Calculated properties

According to r²SCAN, PtCu5Zn6 (Immm) has an ε2^inter(3 eV) of 9.5 and an ε2^inter(5 eV) of 6.2.